Computed values

Calculations on LiAlSe2 in Cm with WC (remark: doubtful: it includes the strain energy of another functional's geometry) yield an energy relative to the ordered I-42d structure of 133.9 meV atom⁻¹.
Calculations on YAg3Sb2 in P-3m1 (at the lattice parameters of LaAg3Sb2) with DFT (r2SCAN) yield a theoretical direct gap Eg,dir of 0.246 eV.
With DFT-LDA, we obtain for Si2CP4 in Aea2 a N(E) within ~0.4 eV of EF of 0.126 states/eV per atom.
Calculations on BiNbO4 in Cmcm (at the lattice parameters of BiVO4) with DFT (r2SCAN) yield an average nearest-neighbor distance of 1.915 angstrom and a Nb-site bond length averaged over the 4 nearest neighbours of 1.843 angstrom.
Calculations on Y2Cr2Si3 in C2/m with HSEsol yield a theoretical VBM–CBM gap of 0.00 eV.
Calculations on Ag2MoTe4 in I-42m with r2SCAN+rVV10 yield a hole effective mass mh* harmonically averaged over directions of 0.485 m_e, a G_VRH of 13.74 GPa, a Young's modulus (Voigt–Reuss–Hill average) of 34.50 GPa, an elastic stiffness coefficient c11 of 57.97 GPa and an elastic stiffness coefficient c12 of 11.42 GPa.
With hybrid DFT (HSE06), we obtain for TiNi4Zn2Ge in P4/mmm (P4/mmm-type order, 100% pairs of dissimilar atoms) a theoretical VBM–CBM gap of 0.00 eV.
With hybrid DFT (HSE06), we obtain for ZnS in P6_3mc (at 5 GPa) a (V − V0)/V0 of -5.594 %.
Calculations on HgPb3Se2Te2 in Cmmm ((010) biaxial strain, ε = +2.4%) with DFT (r2SCAN) yield a direction-averaged in-plane stress σip (positive for tension) of 2.562 GPa.
Calculations on HfTaSnTe6 in P3m1 (+3% strain applied along the [11-20] axis) with r2SCAN+D3(BJ) yield an avg. transverse strain εT of -0.782 %.
With mBEEF, we obtain for B2CSe in I-42d (at the lattice parameters of B2CS) an electron effective mass of 0.32 m_e.
With TPSS, we obtain for MgZnCu2N in P4/mmm an enthalpy of formation of 0.35 eV atom⁻¹.
Calculations on Hf8Co4As3P in Cm with PET-OMat-S (machine-learned potential) yield a lowest ω_opt(Γ) (< 0 if imaginary) of 80.37 cm-1.
With DFT (PBEsol), we obtain for Ca8Rh in Fm-3m (remark: without LO-TO splitting) a maximum zone-center phonon frequency (no LO-TO splitting) of 217 cm-1.
Calculations on FeNiSb in P-62m with MACE-MPA-0 (machine-learned potential) (remark: not the ground state) yield an atomic volume of 15.2 Å3/atom.
With r2SCAN+D3(BJ), we obtain for LiAuBr2 in R-3m (remark: doubtful: it includes the strain energy of another functional's geometry) an enthalpy of formation of -1.01 eV atom⁻¹.